Calculated properties

## Hf<sub>4</sub>Al<sub>2</sub>CF in P-3m1, keeping the Hf<sub>4</sub>Al<sub>2</sub>CN lattice
HISS+SOC results
calculated band gap: 0.00 eV

## ScZr<sub>3</sub>Al<sub>2</sub> in P-4m2
vdW-DF-C09 results
calculated band gap: 0.00 eV